Simulation summary

TaCoRh$_6$ (space group P4/mmm); GGA-PBEsol; volume: 13.7 Å3/atom
Au$_4$Ag$_4$Cd (space group I4/mmm); MACE-MPA-0 (machine-learned potential); lowest optical phonon frequency at Γ (imaginary shown as negative): 57.51 1/cm
ordered Mg$_{0.4}$Zn$_{0.6}$Se$_{0.2}$S$_{0.2}$Te$_{0.6}$ (space group C222$_1$); PET-OMAD-S+D3(BJ) (machine-learned potential); lowest optical phonon frequency at Γ (imaginary shown as negative): 27.37 1/cm
TaMnPd6 (space group P4/mmm), at 10 GPa; GGA-PBEsol; volume: 14.0 Å3/atom
Cr2Mn (space group C2/m), +1.5% biaxial strain in the (010) plane; r²SCAN; electronic density of states near the Fermi level (within about 0.2 eV): 1.153 states/eV per atom; E$_{strain}$: 8.804 meV/atom; average in-plane stress (tensile positive): 8.272 GPa
BaOsN$_3$ (space group Pmc2$_1$); GGA-PBEsol; formation energy per atom: -0.25 eV per atom
Ge$_2$SnTe$_4$ (space group C2/m); MS2 (remark: doubtful: it includes the strain energy of another functional's geometry); formation energy per atom: -0.09 eV per atom
Co$_3$Al$_4$ (space group I4/mmm); r²SCAN; D$_{calc}$: 5.381 g/cc; average distance from each atom to its closest neighbor: 2.463 Å; unit-cell parameter a: 3.018 Å; unit cell dimension c: 19.29 Å; d$_{avg}$ (Co site to first-shell neighbours): 2.504 Å
Ti$_2$IrPtNi$_2$Al$_2$ (space group P-4m2); HSE; calculated bandgap energy: 0.00 eV
ordered MgS$_{0.25}$Se$_{0.75}$ (space group Pmm2); LDA; calculated bandgap energy: 2.29 eV
Lu3O8 (space group P-62m); GGA-PBEsol; formation energy per atom: -1.61 eV per atom
PuAl$_2$ (space group Cmmm); GGA-PBEsol (remark: doubtful: the average over energy may be far from the value at the Fermi level itself, and can even change the other way); electronic density of states near the Fermi level (within about 0.4 eV): 1.794 states/eV per atom
InYAl2N4 (space group P3m1), +3% biaxial strain in the (0001) plane; GGA-PBEsol; unit-cell parameter a: 3.472 Å; unit cell dimension c: 10.61 Å; D$_{calc}$: 4.703 g/cc; average distance from each atom to its closest neighbor: 1.993 Å; minimum first-shell distance around Y: 2.145 Å; longest center-to-vertex distance in the Y coordination polyhedron: 2.302 Å
PbC2O4 (space group C2/c), +1.6% biaxial strain in the (010) plane; rev-vdW-DF2; calculated direct gap E$_g$,dir: 2.875 eV
AuTaBr$_6$ (space group R-3), at a pressure of 4 GPa; GGA-PBEsol; calculated bandgap energy: 0.68 eV
Zr$_2$PtS$_6$ (space group P-31m); LDA; 50th-percentile optical transition energy: 2.979 eV